DFT results

crystal, system, theory, remark, result
otherwise H-terminated Si(110), "band of the Ge-Si stretch of SiH bonded to two Cl and Ge (one mode per cell) at the reacting site after the step SiHCl3(g) → SiHCl2* + Cl* (at two bonded surface atoms (bare Ge and bare Ge)), slab model with a cell area of 1.3 nm²", DFT-PBEsol, not checked against measurements; the product may have lower forms, IR intensity per cell with the field normal to the surface 0.0 km/mol
"hydroxylated monoclinic HfO2(-111), with 2.3 terminal OH and 2.3 bridging OH per nm²", "band of the antisymmetric Hf-O stretch of O bonded to two Hf and Mo (one mode per cell) at the reacting site before the step O-MoF5* + H2O → O-MoF4(OH)* + HF (earlier: MoF6 binds at O-H and loses F as HF), 1.3 nm² cell", r2SCAN+rVV10, "not checked against measurements; other bonds also changed, which the equation doesn't show", IR intensity per cell with the field normal to the surface 6.8 km/mol
β-Si3N4(0001) with 6.0 NH2/nm² and 6.0 NH/nm², "band of the C-C stretch of CH3 bonded to C (mixed with the skeletal bend at C bonded to three C and Hf; one mode per cell) at the reacting site after the step N-H* + Hf(MeCp)2Me(OMe) → N-Hf(MeCp)2(OMe)* + CH4, slab model with a cell area of 1.5 nm²", r2SCAN+rVV10, not checked against measurements; the product may have lower forms, IR intensity per cell with the field normal to the surface 0.5 km/mol
hydroxylated (101) face of α-cristobalite SiO2 with 4.9 OH nm⁻² present as single silanols, "band of the Zn-C stretch of CH2 bonded to C and Zn (one mode per cell) at the reacting site after the step O-SiMe3* + ZnEt2 → O-ZnEt* + SiMe3Et (earlier: SiMe3(NMe2) binds at O-H and loses NMe2 as HNMe2), slab model with a cell area of 1.6 nm²", DFT-PBEsol, "not checked against measurements; the product may have lower forms; less sure, as it couples to atoms that were held; rough, from few k-points", IR band intensity per simulation cell (sum over both field directions parallel to the surface) 0.1 km/mol
amorphous InGaZnO4 with 6.9 OH per nm², "band of the bend of OH bonded to two Zn (the lower in wavenumber of 2 such; one mode per cell) at the reacting site after the step O-H* + O-AlCl2* → (O)2AlCl* + HCl (earlier: AlCl3 monomer binds at O-H and loses Cl as HCl), 1.2 nm² cell", DFT-PBEsol, "not checked against measurements; one small patch, and a learned potential made the glass; other bonds also changed, which the equation doesn't show; the product may have lower forms", IR intensity per cell with the field normal to the surface 0.4 km/mol
pristine Ru(0001), "band of the rock of CH3 bonded to three Ru (the higher in wavenumber of 2 such; one mode per cell) at the reacting site after the step InMe3 → InMe2* + Me*, slab model with a cell area of 1.0 nm²", DFT-PBEsol, not checked against measurements; the product may have lower forms, IR intensity per cell with the field normal to the surface 0.1 km/mol
Ir(111) with a (2×2) O adlayer at quarter-monolayer coverage in fcc hollows, "band of the symmetric Ir-O stretch of OH bonded to two Ir (one mode per cell) at the reacting site after the step Ru(EtCp)2 → C14H17Ru* + H* (Ru(EtCp)2 dissociates at a C-H bond of an ethyl's CH3), slab model with a cell area of 1.0 nm²", r2SCAN+rVV10, not checked against measurements; the product may have lower forms, IR intensity per cell with the field normal to the surface 1.6 km/mol
bare Rh(111), "band of the C-O stretch of O bonded to C and Rh (one mode per cell) at the reacting site after the step CoCp(CO)2 → Co(C5H5)(CO)* + CO*, 1.0 nm² cell", r2SCAN+rVV10, not checked against measurements; the product may have lower forms, IR intensity per cell with the field normal to the surface 16 km/mol
"hydroxylated α-Al2O3(0001), with 15.3 bridging OH per nm²", "band of the bend of CH bonded to two C and Ru (the 4th highest in wavenumber of 5 such; 2 modes per cell) at the reacting site after the step O-H* + RuCp2 → O-Ru(C5H5)* + CpH, 1.4 nm² cell", DFT-PBEsol, not checked against measurements; the product may have lower forms, IR intensity per cell with the field normal to the surface 3.9 km/mol
pristine Mo(110), "band of the umbrella of CH3 bonded to Si (one mode per cell) at the reacting site before the step F* + SiMe3* → SiMe3F (earlier: SiMe3F dissociates at its bond to F), slab model with a cell area of 1.1 nm²", rev-vdW-DF2, not checked against measurements, IR intensity per cell with the field normal to the surface 1.3 km/mol